When Hf3Cu4Si2(20-21) surface (P-62m, No. 189) is calculated with DFT (PBEsol), the work function is 4.20 eV.
When VNi4Ge(100) surface (C2/m, No. 12) is calculated with DFT (r2SCAN), the work function is 4.82 eV.
We ran DFT (r2SCAN) on Pd3InGa2(10-11) surface (P6/mmm, No. 191) and found that its work function is 4.23 eV.
When CrAl7(110) surface (Fm-3m, No. 225) is calculated with DFT (r2SCAN), the work function is 4.06 eV.
We ran DFT (LDA) on MgTa2N3(11-22) surface (P6_3/mcm, No. 193) and found that its work function is 4.16 eV.
When the (111) surface of YAlC (Cmcm) is calculated with r2SCAN+D4, the work function is 3.55 eV.
When La3IrSn(101) surface (Pnma, No. 62) is calculated with DFT (r2SCAN), the work function is 2.47 eV.
We ran DFT (r2SCAN) on the (10-13) surface of Sc3Sb2S (P-3m1) and found that its work function is 3.64 eV.
We ran DFT (r2SCAN) on W2Mo3Si3(031) surface (Ibam, No. 72) and found that its work function is 4.47 eV.
We ran DFT (r2SCAN) on Sm2ErGa2(310) surface (P4/mbm, No. 127) and found that its work function is 3.31 eV.
When SrPd2Pt3(21-30) surface (P6/mmm, No. 191) is calculated with DFT (PBEsol), the work function is 4.06 eV.
When La3CoGe3(20-1) surface (C2/m, No. 12) is calculated with DFT (r2SCAN), the work function is 2.18 eV.
When NdMn2Si2(105) surface (I4/mmm, No. 139) is calculated with DFT (r2SCAN), the work function is 3.63 eV.
We ran DFT (r2SCAN) on the (010) surface of NbNiAl (Amm2) and found that its work function is 4.50 eV.
We ran DFT (PBEsol) on TaNb2O6(102) surface (P4_2/mnm, No. 136) and found that its work function is 3.99 eV.
When LaTaSi3(21-30) surface (P6_3/mmc, No. 194) is calculated with DFT (r2SCAN), the work function is 4.07 eV.